First-principles data

crystal & symmetry & system & theory & remark & result & lab value \\
\hline
InGaPSb & P3m1, #156 & - & DFT (LDA) & - & electronic density of states near the Fermi level (within about 0.4 eV) 0.179 states/eV per atom & - \\
Mo$_6$IrAu & Pm$\bar{3}$, #200 & Pt dopant on an Au site, substituted fraction x = 1/4 & DFT-PBE & doubtful: the average over energy may be far from the value at the Fermi level itself, and can even change the other way & electronic density of states near the Fermi level (within about 0.4 eV) 1.062 states/eV per atom & - \\
TaNb$_3$O$_{10}$ & Cm, #8 & - & DFT-PBEsol & - & calculated band gap E$_g$ 1.6 eV & - \\
MgZn$_2$O$_3$ & R3, #146 & neutral O vacancy (site 1 of 4), 24-site supercell, all Δμ = 0 relative to the elemental phases & DFT-PBEsol & - & defect formation energy 4.3 eV & - \\
CrN (chromium mononitride) & I4/mmm, #139 & O dopant on a N site, substituted fraction x = 1/16 & DFT-PBE & - & substitution energy -1.9 eV & - \\
NaLaS$_2$ (sodium lanthanum sulfide) & I4$_1$/amd, #141 & (110) surface plane, film thickness 8.1 Å & DFT-PBEsol & - & calculated minimum vertical band gap 2.474 eV & - \\
HfZr2AlC4 & Pmmm & neutral Al-on-Hf antisite, 32-atom cell & DFT-r2SCAN & - & average outward relaxation of the first-neighbor shell around the defect -0.011 Å; largest displacement of a host atom 0.025 Å & - \\
Al$_4$P$_2$NAs & Pm, #6 & - & DFT-PBEsol & - & volume 18 A^3/atom & - \\
Be3ZnS2Se2 & R3m & (11-20) surface, 9.0 Å film & PBE+U & doubtful: it includes the strain energy of another functional's geometry & surface energy 0.3 J m⁻² & - \\
(11$\bar{2}$0) PbSnSSe surface & R3m, #160 & film thickness 6.3 Å & rVV10 & - & ionisation energy 4.4 eV & - \\
TlIn2SbS4 & I-42m & - & DFT-PBE & doubtful & conduction-band effective mass 0.39 mₑ & - \\
MoSi2-type Hf2Cu & I4/mmm & Co substituting for Cu, under -0.8% of biaxial strain in the (001) plane, 1 in 9 & DFT-PBEsol & - & lattice parameter a 3.109 Å; length of lattice vector c 11.04 Å; mean dopant–neighbour distance over the 12 closest atoms 2.889 Å; ΔV/V (per-atom volumes) -0.696 % & - \\
SnO (stannous oxide) & - & Sb dopant on a Sn site in a sheet, doped with 12.5% antimony & DFT-PBEsol & doubtful & E$_{vac}$ − E$_F$ 2.8 eV & - \\
monoclinic ZrO2 & P21/c & (001) surface, 5.3 Å film & rigid-ion Morse (force field) & - & surface energy 2.2 J m⁻² & ZrO2 (monoclinic, P21/c): mean surface energy 1.9 J/m² (surface enthalpy, derived from calorimetric data) \\
Au$_2$P$_3$ & C2/m, #12 & As dopant on a P site (3-fold site), substituted fraction x = 1/18 & DFT-r2SCAN & - & lattice parameter a 5.894 Å; unit cell dimension b 14.47 Å; length of lattice vector c 4.758 Å; mean dopant–neighbour distance over the 3 closest atoms 2.355 Å; ΔV/V (per-atom volumes) 0.806 % & - \\
rock-salt ScSb & Fm-3m & (001) surface, 11.8 Å film & DFT-PBE & - & electronic density of states near the Fermi level (within about 0.2 eV) 0.177 states/eV per atom & - \\